First-principles data

When CaClI in C2/m (at 0.5 GPa) is calculated with r2SCAN+D3(BJ), the lowest optical phonon at the zone centre (negative if imaginary) is 42.90 cm⁻¹.

We ran r2SCAN+SOC on C2SbV4Zn in P-6m2 and found that its density of states within about 0.2 eV of the Fermi level is 0.778 states/eV per atom.

When GeMgO2 in P6_3mc is calculated with DFT (LDA), the volume is 13 Å³/atom.

When In4SbAsBi2 in I-4 is calculated with MACE-MPA-0 (machine-learned potential), the lowest optical phonon at the zone centre (negative if imaginary) is 34.75 cm⁻¹.

When zinc blende ZnS (+2% biaxial strain in the (110) plane, other dimensions held) is calculated with PET-MAD-S 1.6 (machine-learned potential), the energy relative to the unstrained cell is 8.371 meV/atom and the mean in-plane stress, positive in tension is 3.279 GPa.

We ran rev-vdW-DF2 on HfN3NbZr in P3m1 (-2.25% biaxial strain in the (0001) plane, other dimensions held) and found that its density of states within about 0.2 eV of the Fermi level is 0.333 states/eV per atom, its energy relative to the unstrained cell is 24.28 meV/atom and its mean in-plane stress, positive in tension is -15.76 GPa.

When ScNaTe2 in P-421m (on the lattice of ScAgTe2) is calculated with PET-OMAD-S (machine-learned potential) (remark: without LO-TO splitting), the highest zone-center phonon frequency is 285 cm-1.

We ran r2SCAN-L on F2Fe2OSe2Sr2 in I4/mmm (at 12 GPa) and found that its net magnetic moment is 0.8 μB/atom.

When Cs2HgI6Sn in R-3 is calculated with DFT (LDA), the volume is 42 Å³/atom.

We ran MACE-MPA-0 (machine-learned potential) on LuO6Y3 in P3m1 and found that its bulk modulus is 150 GPa.

When In4GaAlP2As4 in P1 is calculated with DFT (LDA), the formation energy is -0.3 eV/atom.

When α-AuF6O2 (at 3 GPa) is calculated with rev-vdW-DF2, the largest spin moment on one atom is 0.421 μB.